Simulation summary

monoclinic ZrO2 in P21/c, interstitial N, charge 0, spin 1/2, about C1 symmetry, nucleus: Zr with 7 O at 2.08 to 2.32 Å and 1 N at 2.22 Å, 2.22 Å from the atom with the most spin by r2SCAN on HSE06 geometries (remark: this charge is never the stable one; the isotropic part lacks core polarization; in a test radical the isotropic part was over 25% off the all-electron value) -> b(⁹¹Zr) (axial hf coupling, A∥ = a + 2b) -0.17 MHz
HfZrO₄ in #7, lanthanum substitutional on hafnium, polar orthorhombic phase, Hf and Zr in alternate (001) planes, charge +1, spin 1, about C1 symmetry, nucleus: Zr with 7 O at 2.03 to 2.28 Å, 7.62 Å from the atom with the most spin by r2SCAN on HSE06 geometries (remark: a lower, rearranged state exists; the defect's images may have set the spin's place; the isotropic part lacks core polarization; in a test radical the isotropic part was over 25% off the all-electron value) -> b(⁹¹Zr) (axial hf coupling, A∥ = a + 2b) -2.89 MHz